Calculated properties

Task: estimate the PET-OMat-S (machine-learned potential) result for Al3Cu3SeS5 (space group No. 157).
Answer: C44 28.24 GPa, Hill-averaged Poisson ratio 0.344, polycrystalline P-wave velocity 5.534 km s⁻¹, isotropic aggregate VS 2.700 km s⁻¹ and Debye temperature from elastic constants 350.0 K